Calculated properties

bare Cu2O(111), ordered monolayer of the amine C6H7N (R-NH2 → RNH2*, R = phenyl), 4.84 molecules per nm², 3 per cell
functional: rev-vdW-DF2
remark: not checked against measurements; a non-stoichiometric surface may be more stable; not every molecule is bonded to the surface; includes a rearrangement of the surface
reaction energy per molecule (from the uncoated surface and the gas, negative if favourable): -1.32 eV
reaction energy per area (from the uncoated surface and the gas, negative if favourable): -6.4 eV/nm²

gaseous InH(OEt), name: ethoxohydridoindium
functional: ωB97M-V//ωB97X-D3(BJ)
remark: not checked against measurements
vertical ionization energy: 7.83 eV
adiabatic ionization energy: 6.76 eV
vertical electron affinity: 1.35 eV
adiabatic electron affinity: 1.87 eV
anion vertical detachment energy: 2.22 eV